DFT results

| crystal | case | theory | remark | effective correlation energy U (charge 0) [eV] |
|---|---|---|---|---|
| substitutional gallium (Ga_Si) near the interface in an amorphous SiO<sub>2</sub>-on-InGaZnO<sub>4</sub> stack, both layers amorphous | z = 1.0 Å into a-SiO<sub>2</sub> (z = 0 at interface 2), bonding neighbors: 4 O | TASK | one site in one model; involves a charge at which the stack's own anions bond to each other; the same calculation in HSE06 missed its lab check | -0.68 |